{"compound": "γ-MgH2", "space_group": "Pbcn", "method": "r²SCAN", "average ħω_LO [meV]": 137}
{"compound": "CrGeSbO₆", "space_group": "P4₂nm", "method": "r2SCAN+U", "√⟨u_c²⟩ of Cr at 298 K [Å]": 0.046, "u_rms of Cr perpendicular to c at 298 K [Å]": 0.052, "√⟨u_c²⟩ of Ge at 298 K [Å]": 0.046, "u_rms of Ge perpendicular to c at 298 K [Å]": 0.053, "√⟨u_c²⟩ of Sb at 298 K [Å]": 0.043, "u_rms of Sb perpendicular to c at 298 K [Å]": 0.049}
{"compound": "double perovskite Ba₂NaIO₆", "system": "electron transport", "method": "r2SCAN + SOC", "Seebeck coefficient at 300 K and a carrier concentration of 1e+18 cm⁻³ [μV K⁻¹]": -409, "Seebeck coefficient at 300 K and a carrier concentration of 1e+19 cm⁻³ [μV K⁻¹]": -218, "Seebeck coefficient at 300 K and a carrier concentration of 1e+20 cm⁻³ [μV K⁻¹]": -72}
{"compound": "BaHI", "space_group": "P4/nmm", "system": "electron transport", "method": "HSE06 + SOC", "largest ratio of power factor to scattering time at 300 K [×10¹⁰ W/(m K² s)]": 3.1, "largest ratio of power factor to scattering time at 600 K [×10¹⁰ W/(m K² s)]": 8.6, "largest ratio of power factor to scattering time at 900 K [×10¹⁰ W/(m K² s)]": 18}